Computed values

## PtP2S6 (C2), CB electrons
r²SCAN + SOC results
remark: The undoped crystal's own electrons and holes change the coefficient by 10 μV/K or more up to 10¹⁸ per cm³ at 900 K, and the second set's often at heavier doping and lower temperature too. Those values hang on the gap, and on giving electrons and holes the same relaxation time. r2SCAN usually makes a gap too narrow. HSE06 gives these bands a gap of 1.85 eV
maximum PF/τ at room temperature: 19 ×10¹⁰ W/(m K² s)
maximum PF/τ at 600 K: 32 ×10¹⁰ W/(m K² s)
maximum PF/τ at 900 K: 35 ×10¹⁰ W/(m K² s)

## Ca2Mg2GeSi (P4mm)
r²SCAN results
remark: without LO-TO splitting
top zone-centre optical mode: 311 1/cm

## layered antiperovskite Na4OI2
r²SCAN results
static dielectric constant κ: 7

## AgCuIn2Te2Se2 (C2), CB electrons
r²SCAN + SOC results
remark: The undoped crystal's own electrons and holes change the coefficient by 10 μV/K or more up to 10¹⁸ per cm³ at 600 K and up to 10¹⁹ at 900 K, and the second set's often at heavier doping and lower temperature too. Those values hang on the gap, and on giving electrons and holes the same relaxation time. r2SCAN usually makes a gap too narrow. HSE06 gives these bands a gap of 0.65 eV
Seebeck coefficient at 900 K and a carrier concentration of 1e+18 cm⁻³: -105 μV/K
Seebeck coefficient at 900 K and a carrier concentration of 1e+19 cm⁻³: -123 μV/K

## BaLaZrN3 (P21/m), at 600 K
r²SCAN results
lattice thermal conductivity along the a axis: 2.3 W/m·K
lattice thermal conductivity κl in the b direction: 2.5 W/m·K
lattice thermal conductivity along the c axis: 2.0 W/m·K

## La3CdAlS7 (P63)
r²SCAN results
largest squared electromechanical coupling factor for thickness-shear vibration: 17.4 %
maximum e31,f of a clamped film: 1.28 C m⁻²
energy harvesting figure of merit in the optimum orientation: 6.9 GPa

## FeGaF5 (Immm)
HSE06 results
ε∞: 2.18
refraction index: 1.48
birefringence magnitude: 0.012
sub-bandgap reflectance: 0.037
high-frequency polarizability α∞: 5.98 Å³ per formula unit

## AlVO4 (Cmcm), holes
HSE06 + SOC results
Seebeck coefficient at room temperature and a carrier concentration of 1e+18 cm⁻³: 584 μV/K
Seebeck coefficient at room temperature and a carrier concentration of 1e+19 cm⁻³: 387 μV/K
Seebeck coefficient at room temperature and a carrier concentration of 1e+20 cm⁻³: 199 μV/K
Seebeck coefficient at room temperature and a carrier concentration of 1e+21 cm⁻³: 79 μV/K

## CoAuO2 (P63/mmc)
r²SCAN+U results
average phonon frequency of the Co atoms: 347 1/cm
average phonon frequency of the Au atoms: 118 1/cm
average phonon frequency of the O atoms: 538 1/cm

## niggliite (PtSn)
PBEsol + SOC results
plasma frequency ωp: 7.0 eV
root-mean-square Fermi velocity: 1.01 ×10⁶ m/s
electron–phonon coupling-weighted log-average phonon energy ħω_log: 9.9 meV
coupling-weighted RMS phonon energy: 12 meV
product λ⟨ω²⟩ of electron-phonon coupling strength and mean-square phonon energy: 54 meV²
phonon energy at 50% of the integrated e-ph coupling strength λ: 8.6 meV

## MgRh4Zn2Ge (P4/mmm)
r²SCAN results
Tc assuming an effective Coulomb repulsion μ* of 0.10: 0.00 K
Tc assuming an effective Coulomb repulsion μ* of 0.16: 0.00 K

## CuInZrSe2S (Cmcm), hole transport
HSE06 + SOC results
Seebeck coefficient at room temperature and a carrier concentration of 1e+18 cm⁻³: 386 μV/K
Seebeck coefficient at room temperature and a carrier concentration of 1e+19 cm⁻³: 217 μV/K
Seebeck coefficient at room temperature and a carrier concentration of 1e+20 cm⁻³: 106 μV/K
Seebeck coefficient at room temperature and a carrier concentration of 1e+21 cm⁻³: 17 μV/K

## AlGeO3 (P-31m), CB electrons
HSE06 + SOC results
maximum PF/τ at room temperature: 2.7 ×10¹⁰ W/(m K² s)
maximum PF/τ at 600 K: 7.2 ×10¹⁰ W/(m K² s)
maximum PF/τ at 900 K: 13 ×10¹⁰ W/(m K² s)

## AuF4 (Fdd2)
r²SCAN and HSE06 results
ωLO,max: 657 1/cm

## BiScTeO6 (P-31c), hole transport
r²SCAN + SOC results
Seebeck coefficient at room temperature and a carrier concentration of 1e+18 cm⁻³: 430 μV/K
Seebeck coefficient at room temperature and a carrier concentration of 1e+19 cm⁻³: 237 μV/K
Seebeck coefficient at room temperature and a carrier concentration of 1e+20 cm⁻³: 82 μV/K
Seebeck coefficient at room temperature and a carrier concentration of 1e+21 cm⁻³: 48 μV/K

## Li4Ca2MgSi2N6 (C2/m), hole transport
r²SCAN + SOC results
Seebeck coefficient at room temperature and a carrier concentration of 1e+18 cm⁻³: 682 μV/K
Seebeck coefficient at room temperature and a carrier concentration of 1e+19 cm⁻³: 484 μV/K
Seebeck coefficient at room temperature and a carrier concentration of 1e+20 cm⁻³: 292 μV/K
Seebeck coefficient at room temperature and a carrier concentration of 1e+21 cm⁻³: 126 μV/K

## YbBi2O4I (P4/mmm), 300 K
r²SCAN results
wavenumber below which modes carry 50% of the heat in a polycrystal with 100 nm grains: 74 1/cm
wavenumber below which modes carry 90% of the heat in a polycrystal with 100 nm grains: 309 1/cm

## kappa-Ga2O3 (Pna2_1)
r²SCAN results
C44: 78.7 GPa
C55: 52.4 GPa
C66: 98.8 GPa

## BaAgInSe3 (P2_1/m)
HSE06 + SOC results
S (undoped, highest-σ direction, 900 K): -278 μV/K
intrinsic thermopower along the second most conductive direction at 900 K: -756 μV/K
Seebeck coeff. (intrinsic, 3rd most conductive direction, 900 K): -667 μV/K

## VO (Pmmn)
r²SCAN+U results
specific heat c at room temperature: 0.595 J/(g K)

## HgCd3S4 (Pmn21), at 300 K
r²SCAN+rVV10 results
intragranular κ_lat along the a axis (grain size 100 nm): 1.3 W/m·K
intragrain lattice thermal conductivity along b for a grain size of 100 nm: 1.1 W/m·K
c-axis lattice thermal conductivity of a single 100 nm grain: 1.3 W/m·K

## Heusler ScCo2Sn
r²SCAN results
average phonon frequency of the Sc atoms: 243 1/cm
average phonon frequency of the Co atoms: 180 1/cm
average phonon frequency of the Sn atoms: 149 1/cm

## Gd3CuSiS7 (P63), at 600 K
r²SCAN results
wavenumber below which modes carry 50% of the heat in a polycrystal with 100 nm grains: 44 1/cm
wavenumber below which modes carry 90% of the heat in a polycrystal with 100 nm grains: 111 1/cm

## Ca3Gd4O9 (R3)
r²SCAN results
F_vib including zero-point energy at 50 K: 50 meV atom⁻¹
F_vib including zero-point energy at 100 K: 48 meV atom⁻¹
F_vib including zero-point energy at 200 K: 35 meV atom⁻¹
F_vib including zero-point energy at 298 K: 13 meV atom⁻¹
F_vib including zero-point energy at 600 K: -94 meV atom⁻¹
F_vib including zero-point energy at 1000 K: -292 meV atom⁻¹